1. Ag$_4$Ca$_3$Sr$_2$ (space group P2$_1$/c): r2SCAN strontium electric field gradient (V$_{zz}$) 1.54 ×10²¹ V/m², asymmetry parameter η of the Sr EFG tensor 0.99, Sr quadrupolar coupling constant C$_Q$ (absolute value) 11.4 MHz, highest zero-field quadrupole resonance frequency of the Sr nuclei 1.74 MHz